- LaMg4Si2 (P42/mnm): r2SCAN (remark: metallic, and in good metals electrons carry most of the heat) B/G 1.36, longitudinal sound velocity 6.11 km/s, transverse speed of sound 3.72 km/s, mean acoustic wave velocity 4.11 km/s, Debye temperature 438 K, minimum lattice thermal conductivity 0.97 W/(m K)
- TiPd₃Zn (C2/c, monoclinic): r2SCAN (remark: metallic, and in good metals electrons carry most of the heat) B/G 3.30, longitudinal sound velocity 4.97 km/s, transverse speed of sound 2.31 km/s, mean acoustic wave velocity 2.60 km/s, Debye temperature 316 K, minimum lattice thermal conductivity 0.89 W/(m K)
- FeNi2 (Immm): r2SCAN (remark: metallic, and in good metals electrons carry most of the heat) B/G 2.38, longitudinal sound velocity 6.02 km/s, transverse speed of sound 3.12 km/s, mean acoustic wave velocity 3.50 km/s, Debye temperature 469 K, minimum lattice thermal conductivity 1.4 W/(m K)
- FeCo₆Al₅ (Cmmm, orthorhombic): r2SCAN (remark: metallic, and in good metals electrons carry most of the heat) B/G 1.49, longitudinal sound velocity 7.19 km/s, transverse speed of sound 4.28 km/s, mean acoustic wave velocity 4.74 km/s, Debye temperature 627 K, minimum lattice thermal conductivity 1.7 W/(m K)
- SrMgAu₂Al₂ (P3̄m1, trigonal): r2SCAN (remark: metallic, and in good metals electrons carry most of the heat) B/G 1.86, longitudinal sound velocity 4.09 km/s, transverse speed of sound 2.29 km/s, mean acoustic wave velocity 2.54 km/s, Debye temperature 272 K, minimum lattice thermal conductivity 0.62 W/(m K)
- manganese(II) hexacyanoruthenate(II) (Mn₂Ru(CN)₆) (P3̄1m, trigonal): r2SCAN B/G 2.39, longitudinal sound velocity 6.14 km/s, transverse speed of sound 3.18 km/s, mean acoustic wave velocity 3.56 km/s, Debye temperature 439 K, minimum lattice thermal conductivity 1.2 W/(m K)
- Ni₄PtIn (F4̄3m, cubic): r2SCAN (remark: metallic, and in good metals electrons carry most of the heat) B/G 2.93, longitudinal sound velocity 4.91 km/s, transverse speed of sound 2.38 km/s, mean acoustic wave velocity 2.67 km/s, Debye temperature 341 K, minimum lattice thermal conductivity 0.99 W/(m K)
- SrMnZrN₃ (P2₁/m, monoclinic): r2SCAN B/G 1.34, longitudinal sound velocity 5.57 km/s, transverse speed of sound 3.41 km/s, mean acoustic wave velocity 3.76 km/s, Debye temperature 450 K, minimum lattice thermal conductivity 1.1 W/(m K)